DFT results

When ordered Mg0.5Cd0.5Se [C2/m] is calculated with HSE, the calculated band gap is 1.07 eV.
We ran HSE on BaAg2Sb2 [I4/mmm] and found that its calculated band gap is 0.00 eV.
We ran LDA on MnNi4Cu3 [P4/mmm] and found that its calculated band gap is 0.00 eV.
We ran HSE on ordered Na0.5Li0.5TaO3 [R3] (SL with (m, n) = (2, 2)) and found that its calculated band gap is 4.97 eV.
We ran optB88-vdW on SrSbO2Br [P2_1/m] and found that its calculated band gap is 3.26 eV.
We ran HISS on CuPtAl3 [P2/c] (2 + 2 superlattice) and found that its calculated band gap is 0.00 eV.
When SiSSe [C2/m] is calculated with HSE06+D3, the calculated band gap is 3.43 eV.
When ScSe2 [P4/nmm] is calculated with HSE, the calculated band gap is 0.00 eV.